We ran HSE06 ΔSCF on r2SCAN+rVV10 geometries on a Cl atom (bonded to Mo; Cl-Mo 2.54 Å) of intact adsorbed MoO2Cl2 on (101̄0)-oriented AlN whose outermost Al atoms each carry one NH₂ and whose outermost N atoms each carry one H (surface coverage 1.08 nm⁻²) (remark: not checked against measurements) and found that its Cl 2p3/2 binding energy minus that of Cl bonded to Mo in gaseous MoO₂Cl₂ is -4.55 eV.
We ran PBEsol ΔSCF on r2SCAN+rVV10 geometries on a Cl atom (in Cl3Si; bonded to Si) of reacted SiCl4 (split into Cl3Si (on Hf and O) and Cl (with no bond to the surface)) on hydroxylated (1̄11) surface of monoclinic HfO₂ (2.3 terminal OH/nm², 2.3 bridging OH/nm², 2.3 H₂O/nm²) (surface coverage 0.76 nm⁻²) (remark: not checked against measurements; other products may be lower) and found that its Cl 2p3/2 binding energy minus that of Cl bonded to Si in gaseous SiCl₄ is -3.51 eV.
When a Cl atom (in C2H6AlCl; bonded to Al, and to Si of the surface) of reacted AlMe2Cl (turned into C2H6AlClF (with F from the slab, on Si)) on Si(111), with one F on each top Si atom (coverage 0.87 per nm²) is calculated with r2SCAN ΔSCF on r2SCAN+rVV10 geometries (remark: not checked against measurements; an idealized termination; other products may be lower), the Cl 2p3/2 BE shift from gas-phase Al(CH3)2Cl Cl bonded to Al is 0.68 eV, the initial-state part of the Cl 2p3/2 shift (relative to Cl bonded to Al in gaseous AlMe2Cl) is 2.91 eV and the final-state (screening) part of the Cl 2p3/2 shift (relative to Cl bonded to Al in gaseous AlMe2Cl) is -2.23 eV.
When a Cl atom (bonded to Zr; one of 4 alike) of intact adsorbed ZrCl4 on α-quartz SiO₂(101̄0) bearing 7.6 vicinal Si-OH per nm² (surface coverage 0.76 nm⁻²) is calculated with r2SCAN ΔSCF on r2SCAN+rVV10 geometries (remark: not checked against measurements), the Cl 2p3/2 binding energy minus that of Cl bonded to Zr in gaseous ZrCl₄ is -1.24 eV, the ΔBE_initial(Cl 2p3/2) vs. Cl bonded to Zr in ZrCl₄(g) is -0.49 eV and the final-state effect on the Cl 2p3/2 core-electron binding energy shift from Cl bonded to Zr in gaseous ZrCl₄ is -0.75 eV.
When a Cl atom (bonded to W, and to Ir of the surface; Cl-W 2.78 Å, Cl-surface Ir 2.38 Å) of intact adsorbed WOCl4 on bare (111)-oriented iridium surface (surface coverage 0.98 nm⁻²) is calculated with r2SCAN ΔSCF on r2SCAN+rVV10 geometries (remark: not checked against measurements; partly dissociated, with a bond stretched by over 18%; at best metastable, as a reacted form is lower), the ΔBE(Cl 2p3/2) vs. Cl bonded to W in WOCl₄(g) (adsorbate-free surface work function Φ added) is -2.76 eV, the Cl 2p3/2 BE shift, initial-state part (adsorbate-free surface WF added, reference: Cl bonded to W in gas-phase WOCl₄) is -0.13 eV and the electronic relaxation part of the work-function-corrected chlorine 2p3/2 XPS shift vs. Cl attached to W in WOCl₄ vapour (Φ of the adsorbate-free surface added) is -2.63 eV.